Computed values

| Crystal | Symmetry | Functional | Result |
|---|---|---|---|
| orthorhombic Nb₄AuIn | Cmmm, #65 | DFT (r2SCAN) | (ρλ)_max (worst transport axis) 19.7 ×10⁻¹⁶ Ω m² |
| hexagonal Ti₆CoTe₂ | P6̄2m, #189 | DFT (r2SCAN) | formation energy -0.5 eV/atom |
| monoclinic Ba₅Bi₅O₁₃ | C2, #5 | DFT (r2SCAN) | formation energy -2.0 eV/atom |
| orthorhombic U₂MnC₃ | Immm, #71 | DFT (r2SCAN) | U 6d electron count per atom (filled states) 2.7; U 5f electron count per atom (filled states) 2.7; normalized first moment of the occupied U 5f projected density of states about EF -1.17 eV; Mn 3d electron count per atom (filled states) 5.5; normalized first moment of the occupied Mn 3d projected density of states about EF -2.80 eV; C 2p electron count per atom (filled states) 3.0 |
| monoclinic K₂Na₂CeO₄ | C2/m, #12 | DFT (r2SCAN) | average K Bader charge 0.80 e; average Na Bader charge 0.84 e; average Ce Bader charge 2.25 e; average O Bader charge -1.38 e |
| monoclinic YAg₂SnS₄ | P2/m, #10 | DFT (r2SCAN) | stiffness matrix element C46 -4.3 GPa |
| monoclinic Nb₆Mo₃Rh | P2₁/m, #11 | DFT (r2SCAN) | volume per atom 17 Å3/atom |
| Ta2CrCo3 | R-3m | DFT (r2SCAN) | R(450 nm) 60 %; R(550 nm) 60 %; R(633 nm) 61 %; R(650 nm) 61 % |